Q: What does TASK on r2SCAN geometries give for F-43m GaAs with [Mg_Ga] = 1.4×10²¹ cm⁻³ (6.25% of Ga sites) (regularly spaced neutral dopants, constrained to the pristine r2SCAN cell, no SO coupling) (remark: not checked against measurements)?
A: The band velocity at E_F normalised to the undoped value after correction for band folding by the dopant array is 0.91, the retained spectral weight (unfolded band, Fermi surface) is 88 %, the fraction of the band's weight on magnesium at the Fermi surface is 1.0 % and the projected weight of the undoped band on the atom to be replaced, at the Fermi surface is 1.7 %.

Task: estimate the HSE06 on r2SCAN geometries result for F-43m InP with [Mg_In] = 1.2×10²¹ cm⁻³ (6.25% of In sites) (non-SOC calculation, ordered array of charge-neutral dopants, undoped r2SCAN+rVV10 cell parameters) (remark: not checked against measurements).
Answer: band velocity at E_F normalised to the undoped value after correction for band folding by the dopant array 0.95, retained spectral weight (unfolded band, Fermi surface) 96 %, fraction of the band's weight on magnesium at the Fermi surface 0.7 % and projected weight of the undoped band on the atom to be replaced, at the Fermi surface 1.6 %

Q: What does LAK on r2SCAN geometries give for a 3C-SiC crystal (F-43m) with 1.5×10²¹ phosphorus atoms per cubic centimeter incorporated on 3.12% of its carbon sites (regularly spaced neutral dopants, constrained to the pristine r2SCAN cell, no SO coupling) (remark: not checked against measurements)?
A: The band velocity at E_F normalised to the undoped value after correction for band folding by the dopant array is 1.01, the retained spectral weight (unfolded band, Fermi surface) is 90 %, the fraction of the band's weight on phosphorus at the Fermi surface is 3.4 % and the projected weight of the undoped band on the atom to be replaced, at the Fermi surface is 0.8 %.

Q: What does TASK on r2SCAN geometries give for hexagonal ZnO (P63mc) in which F substitutes for 1.39% of the O (dopant concentration 5.9×10²⁰ cm⁻³) (regularly spaced neutral dopants, constrained to the pristine r2SCAN cell, no SO coupling) (remark: not checked against measurements)?
A: The band velocity at E_F normalised to the undoped value after correction for band folding by the dopant array is 1, the retained spectral weight (unfolded band, Fermi surface) is 99 %, the fraction of the band's weight on fluorine at the Fermi surface is 0.4 % and the projected weight of the undoped band on the atom to be replaced, at the Fermi surface is 0.7 %.